Calculated properties

We ran PBEsol + Boltzmann transport on LiPtGa2 (No. 225) (remark: the same calculation in r2SCAN missed its lab check) and found that its electron mean free path at 295 K, ρλ/ρ_ph is 11.4 nm and its electronic mean free path at 295 K, weighted by contribution to the current is 12.0 nm.
We ran HSE06 on interstitial Ir in β-Si3N4 (P63/m) (in its lowest form at each charge) (remark: not checked against measurements) and found that its V_rel (q = -1, E_F = VBM) is 4.6 Å3, its relaxation volume (charge state -1, electron reservoir at the CBM) is 2.4 Å3, its biaxial strain coefficient of the formation energy ((001) plane, tensile strain positive) in charge state -1, Fermi energy at the valence-band maximum is -40 meV/%, its dE_f/dε for uniaxial stress ∥ [100] (ε > 0 in tension, q = -1, E_F = E_VBM, min. over orientations) is -158 meV/% and its max. dE_f/dε over orientations (uniaxial stress ∥ [100], tensile ε > 0, q = -1, E_F = E_VBM) is 116 meV/%.
When an In atom (bonded to 6 O; 3.34 Å from the defect) at interstitial H (charge +1; as a hydroxyl; nearest metals Zn at 2.5 Å, In at 2.6 Å, Ga at 2.6 Å, In at 3.3 Å and Ga at 3.4 Å) in amorphous phase of In-Ga-Zn-O with 4:2:3 cation stoichiometry is calculated with HSE06 on r2SCAN geometries (remark: such values missed their lab check, which had only other elements; a learned potential made the glass; includes a lasting rearrangement of the glass), the ¹¹⁵In nuclear quadrupole coupling constant (C_Q) is -217 MHz.
We ran r2SCAN on a Zn atom (bonded to 4 O; 3.30 Å from the defect) at interstitial H (charge -1; as H on metal; nearest metals Ga at 1.6 Å, Zn at 1.8 Å, Zn at 2.9 Å, Zn at 3.2 Å and Zn at 3.3 Å) in amorphous InGaZnO4 (remark: such values missed their lab check; a learned potential made the glass; the structure isn't a minimum in HSE06; usually not the lowest form at this charge; the sign means little, as η is near 1) and found that its ⁶⁷Zn quadrupole coupling C_Q (eQV_zz/h) is 14.0 MHz and its quadrupolar asymmetry parameter η_Q is 0.92.
When the TiSi2(131) surface step HCO(ad) → CO(ad) + H(ad) (Strukturbericht C54, Si/Ti-terminated, cell edges a < b < c) is calculated with rev-vdW-DF2, the C-H separation at the saddle point for the dissociating bond is 1.65 Å, the absolute value of the transition-state imaginary frequency, frozen slab is 940 cm-1, the transition-state net Bader charge of the adsorbate is -1.43 e and the zero-point vibrational energy correction to the forward reaction barrier is -0.13 eV.
When ScCu2 (No. 139) (monocrystalline with (100) top facet, current flow in the plane of that facet and normal to [010], zero surface specularity) is calculated with r2SCAN + a Boltzmann size-effect model (remark: not checked against measurements; its bulk resistivity comes from a calculation that missed its lab check), the 295 K resistivity of a square nanowire, 5 nm × 5 nm cross-section is 45.5 μΩ cm, the 295 K resistivity of a square nanowire, 10 nm × 10 nm cross-section is 30.3 μΩ cm and the 295 K resistivity of a square nanowire, 20 nm × 20 nm cross-section is 22.2 μΩ cm.
We ran rev-vdW-DF2 on CpH adsorbed on Sc/Si-terminated ScSi(010) (axes c < a < b) (remark: this method missed its lab check on binding energies) and found that its harmonic Gibbs free energy of adsorption at 10 Pa and 200 °C is -0.22 eV, its harmonic Gibbs free energy of adsorption at 10 Pa and 300 °C is 0.04 eV and its harmonic Gibbs free energy of adsorption at 10 Pa and 400 °C is 0.29 eV.
We ran rev-vdW-DF2 on the elementary step *SiOC(CH3)(CHC(CH3)(O)) → *acac + *Si over Mo(110) (acac: acetylacetonate) (remark: this method missed its lab check; the saddle has no imaginary mode on a rigid slab; the top lies below the separated reactants or products) and found that its activation energy from the adsorbed reactant is -0.07 eV.
We ran PBEsol on Y-doped wurtzite GaN with Y on 16.7% of cation sites (Ga40Y8N48 SQS (one configuration), (0001) film strained biaxially by +3%, homogeneous +P to -P or reverse switching through the layered hexagonal structure) and found that its c-axis spontaneous polarization, half the polarization change on switching is 107.0 μC/cm².
We ran r2SCAN on a Ga-for-Ni substitution (Ga_Ni) in nickel monosilicide (No. 62) (rich limits from the elemental reference phases or the onset of spontaneous vacancy formation, neglecting secondary compound phases) (remark: not checked against measurements) and found that its defect formation energy of dissolved Ga, Ni-rich chemical potentials, bulk Ga reference is 2.76 eV and its defect formation energy of dissolved Ga, Si-rich chemical potentials, bulk Ga reference is 1.82 eV.
We ran PBEsol on the 8-formula-unit anatase TiO2 supercell with 1 Hf substituted for Ti ((101) film at +2% biaxial strain, space group P1, the ideal anatase cell's axes) (remark: the same calculation in r2SCAN+rVV10 missed its lab check; the cell is polar, so this may be a frozen ferroelectric's response; r2SCAN+rVV10 missed a lab check of how strain shifts anatase's soft mode) and found that its polar soft-mode frequency ω_SM along a is 104 cm-1, its b-axis soft-mode frequency is 120 cm-1, its frequency of the soft mode polarized along c is 280 cm-1, its soft-mode fraction of the ionic dielectric constant along a is 0.28, its Δε_soft/ε_ion along b is 0.34 and its soft-mode share of the c-axis lattice permittivity is 0.18.
We ran TASK on a missing oxygen atom near the interface of o-Hf0.5Zr0.5O2(100) on a-SiO2 (4.4 Å deep in the a-SiO2 layer measured from interface 1, bonded to 2 Si) (remark: one site in one model; not converged with the cell's size; the same calculation in HSE06 missed its lab check) and found that its U_eff (q = +1) is 0.16 eV.
We ran HSE06 ΔSCF on r2SCAN+rVV10 geometries on an O atom (in a molecule with no bond to the surface; bonded to S; one of 2 alike) of intact adsorbed MeSO3H on a-SiO2 (4.1 Si-CH3/nm²) (areal coverage of 0.69 per square nanometer) (remark: its lab check passed, but had no case like this; one small patch, and a learned potential made the glass) and found that its O 1s XPS binding energy referred to the vacuum level of the surface before adsorption and calibrated to a single measured peak is 536.78 eV and its O 1s BE shift from the substrate signal is -0.50 eV.
When gallium- and lutetium-codoped wurtzite AlN, with 16.7% and 16.7% of cation sites occupied, respectively (unstressed, disorder represented by a single Al32Ga8Lu8N48 quasirandom cell) is calculated with r2SCAN+rVV10, the effective CN of Al is 4.0, the average first-shell bond length of Al is 1.905 Å, the effective CN of Ga is 4.0, the average first-shell bond length of Ga is 1.960 Å, the effective CN of Lu is 4.0 and the average first-shell bond length of Lu is 2.145 Å.
We ran r2SCAN+rVV10 on polar orthorhombic (Pca21) HfO2 with Si on 6.25% of the cation sites ((001) film at -2% biaxial strain, one quasi-random Hf30Si2O64 cell, uniform polarization reversal with the polar and spacer layers swapping roles) (remark: this method missed its lab check; real films switch at far lower fields) and found that its E_c,int from the path's maximum slope, forward direction is 14.6 MV/cm and its intrinsic coercive field for backward switching, from the steepest slope of the energy path is 14.6 MV/cm.
We ran HSE06 on r2SCAN+rVV10 geometries on the 180° domain wall on (10-10) in wurtzite Al0.574Mg0.213Zr0.213N (the zigzag inversion boundary IDB*, one random arrangement of 216 sites) (remark: not checked against measurements) and found that its domain wall energy is 165 mJ/m².
When a nitrogen–silicon divacancy (Vac_N–Vac_Si) in sinoite (disilicon dinitride oxide) (charge +1, spin 1, about C1 symmetry, nucleus: Si with 2 O at 1.63 to 1.64 Å and 2 N at 1.72 to 1.93 Å, part of the defect, 3.31 Å from the atom with the most spin) is calculated with r2SCAN on HSE06 geometries (remark: the isotropic part lacks core polarization), the isotropic HFCC of ²⁹Si is -8.39 MHz and the ²⁹Si anisotropic hyperfine parameter b (with A∥ = a + 2b) is -1.59 MHz.
When SiGe (F-43m) with Sb on 3.7% of the Si sites (8.7×10²⁰ cm⁻³) (ordered alloy, periodic array of neutral dopants, at the undoped r2SCAN lattice, no spin-orbit coupling) is calculated with LAK on r2SCAN geometries (remark: not checked against measurements), the Fermi level position with respect to the conduction band edge (E_F − E_c) is 0.252 eV.
When the reaction Ru(EtCp)2 → C14H17Ru* + H* (by C-H scission; Ru(EtCp)2 = bis(ethylcyclopentadienyl)ruthenium) at a full inhibitor layer of 2,2,6,6-tetramethyl-3,5-heptanedione (enol) (bound by Hthd → C11H19O2* + ½ H2; 1.3 per nm²) on bare Cu(111) (1.48 nm² cell) is calculated with r2SCAN+rVV10 (remark: the inhibitors move aside, over an unknown barrier), the reacting C-H distance at the transition state is 1.74 Å, the reacting H-Cu distance at the transition state is 1.63 Å and the reacting C-Cu distance at the transition state is 2.14 Å.
We ran r2SCAN+rVV10 on a surface O atom (bonded to Ru, and to Si of the adsorbate; 0.9 Å above the adsorbate-free surface's top heavy atom) beside reacted SiH3(NiPr2) (split into C6H14NSi (on O and Ru) and 3 × H (on Ru)) on (0001) face of ruthenium with 25% of its hcp hollows filled by oxygen in a 2×2 superstructure (areal coverage of 0.99 per square nanometer) (remark: other products may be lower) and found that its d_O-Ru is 2.08 Å and its length of the O-Si bond to the adsorbed species is 1.61 Å.
When the reaction CH3N(C)CH2CHNC* → CH3N(C)CH2CH* + CN* on Al/Co-terminated CoAl(110) is calculated with rev-vdW-DF2, the N-C separation at the saddle point for the dissociating bond is 1.90 Å, the absolute value of the transition-state imaginary frequency, frozen slab is 357 cm-1, the transition-state net Bader charge of the adsorbate is -1.79 e and the zero-point vibrational energy correction to the forward reaction barrier is -0.07 eV.
When CH3OH* → CH3* + OH* on Si-terminated Mo3Si(110) is calculated with harmonic transition-state theory on RPBE//rev-vdW-DF2, the 200 °C forward rate constant, log10(k/s⁻¹) is -0.8, the 300 °C forward rate constant, log10(k/s⁻¹) is 1.7, the 400 °C forward rate constant, log10(k/s⁻¹) is 3.4, the base-10 logarithm of the per-site reverse rate constant in s⁻¹ at 300 °C and unit coverages is -10.8 and the log10 of the reactive sticking coefficient at 300 °C is -14.0.
We ran HSE06-D3(BJ)//r2SCAN+rVV10 on bis(cyclopentadienyl)dimethylhafnium adsorbed on a full inhibitor layer of aniline (bound by aniline + OH* → C6H6N* + H2O; 4.2 per nm²) on amorphous HfO2 with 6.7 OH per 100 Å² of surface (simulation cell cross-section 1.19 nm²) (remark: not checked against measurements; one patch of a glass that a learned potential made) and found that its molecular adsorption energy (negative if bound) is -0.72 eV.
When an isolated slab with 5 metal-atom layers built from bulk P21/c Hf0.5Zr0.5O2 in the (111) orientation (Hf and Zr planes interleaved one by one, top and bottom faces each gaining 4 O as peroxide per 49 Å² cell) is calculated with r2SCAN+rVV10 (remark: not checked against measurements), the average M–O_3c bond length at the lower-vacuum-level surface is 2.06 Å, the average Bader charge of 3-fold cation-coordinated oxygen at the lower-vacuum-level surface is -1.28 e, the average M–O_4c bond length at the lower-vacuum-level surface is 2.24 Å, the average Bader charge of 4-fold cation-coordinated oxygen at the lower-vacuum-level surface is -1.34 e, the mean bond length of peroxide O bound to 1 cation (at the face with the lower vacuum level) is 2.05 Å and the mean Bader charge of peroxide O bound to 1 cation (at the face with the lower vacuum level) is -0.56 e.
We ran r2SCAN+rVV10 on the reaction HfCl4 → HfCl3* + Cl* at a full inhibitor layer of p-toluidine (bound by toluidine → C7H8N* + ½ H2; 2.0 per nm²) on clean (110) facet of W (simulation cell cross-section 1.48 nm²) (remark: an unconfirmed saddle) and found that its reacting Hf-Cl distance at the transition state is 3.15 Å and its reacting Cl-W distance at the transition state is 2.69 Å.
When the cyclic adsorbate CCHCHCHCHCH on the Si termination of TiSi(210) (lattice constants a > c > b) is calculated with rev-vdW-DF2, the q_Bader(ads) is -0.91 e, the ΔΦ_ads at an area of 0.97 nm² per adsorbate is -0.68 eV and the harmonic ν_max of the adsorbate is 3103 cm-1.
When the bond scission of adsorbed CH3C(NH)NH2 that gives CH3C(N)NH2* and H* on cobalt (0001) is calculated with RPBE//rev-vdW-DF2, the activation energy from the adsorbed reactant is 0.92 eV and the apparent activation barrier, referenced to the gas-phase reactant is 0.77 eV.
When Sc adatom on a free-standing 1H-NbS2 monolayer with a V_S2 column vacancy (top and bottom S of the same column missing) (in its adsorbed configuration) is calculated with rev-vdW-DF2 (remark: the same calculation in r2SCAN+rVV10 missed its lab check), the magnitude of z relative to the sheet midplane is 2.30 Å.
When zirconium boride (No. 191) (AlB2-type, (10-11)[-12-10] shear, other stress components relaxed) is calculated with r2SCAN, the strain energy at 21% shear strain is 323.9 meV/atom, the strain energy at 24.5% shear strain is 421.7 meV/atom, the strain energy at 26.9% shear strain is 491.0 meV/atom, the strain energy at 28% shear strain is 529.7 meV/atom, the strain energy at 28.9% shear strain is 561.8 meV/atom and the strain energy at 29.3% shear strain is 577.6 meV/atom.
When an In atom (bonded to 6 O at 2.03 to 2.59 Å) in amorphous InGaO_x (In/Ga = 3/1) (non-defective cell, melt-quench realization 3) is calculated with r2SCAN (remark: such values missed their lab check, which had only other elements; a learned potential made the glass), the ¹¹⁵In nuclear quadrupole coupling constant (C_Q) is -348 MHz and the quadrupolar asymmetry parameter η_Q is 0.48.
When the reaction SiHCl3(g) → SiHCl2* + Cl* (dissociative adsorption; SiHCl2 goes to the Si atom and Cl to the Sb atom) at the two atoms of one dimer (bare Si and bare Sb) on otherwise H-terminated Si(001)-(2×1) (periodic surface cell, 2.36 nm²) is calculated with rev-vdW-DF2//r2SCAN+rVV10 (remark: not checked against measurements; other bonds change too; the surface rearranged as it relaxed), the E(product) − E(separated reactants) is -0.14 eV.
When an O atom (neighbours In at 2.06 Å (which has 4 O), In at 2.09 Å (5 O), In at 2.25 Å (6 O), In at 2.54 Å (7 O); 2.5 Å from the defect) at an O vacancy holding one H (charge +1; as H on metal; the missing O was bonded to 3 In; nearest metals In at 2.1 Å, In at 2.1 Å, In at 2.6 Å, In at 3.3 Å and Zn at 3.5 Å) in amorphous phase of In-Ga-Zn-O with 2:1:2 cation stoichiometry is calculated with HSE06 ΔSCF on r2SCAN geometries (remark: not checked against measurements; a learned potential made the glass; without the cell's charged background, about 0.2 eV higher per unit of positive charge), the XPS chemical shift ΔE_b of the O 1s level relative to its mean in the defect-free film is 0.44 eV.